DFT results

crystal & symmetry & case & theory & remark & result \\
\hline
In$_4$GaTe$_5$ & Immm & (010) surface, 12.3-Å-thick slab & HISS & doubtful & electronic DOS in a window of about ±0.2 eV centered on the Fermi energy 0.257 states/eV per atom \\
Sc$_2$Zr$_3$Zn$_2$ & R3m & (11-20) surface, 11.9-Å-thick slab & r2SCAN+SOC & doubtful: it includes the strain energy of another functional's geometry & surface formation energy 1.55 J m⁻² \\
Pb$_3$S$_2$Se & Immm & (100) surface, 8.4-Å-thick slab & LDA & doubtful: it includes the strain energy of another functional's geometry & surface formation energy 0.46 J m⁻² \\
MgHgS2 & Cm & - & HSE06 & - & computed band gap 2.33 eV \\
Cd$_2$OSe & Cmc2$_1$ & (110) surface, 3.6-Å-thick slab & r2SCAN & - & E$_{vac}$ − E$_{VBM}$ 6.00 eV \\
CsRbAuCl & R3m & (11-20) surface, 7.2 Å film & HSE06 & - & surface formation energy 0.18 J m⁻² \\
Zr2Ag2In3Sn & Fmmm & - & MS-PBEl & doubtful: it includes the strain energy of another functional's geometry & mixing energy relative to ZrAgIn$_2$ and ZrAgSn$_2$ in the P4/mmm structure -16.05 meV/atom \\
BaAg$_3$Sb$_2$ & C2/m & - & HSE06 & - & computed band gap 0.00 eV \\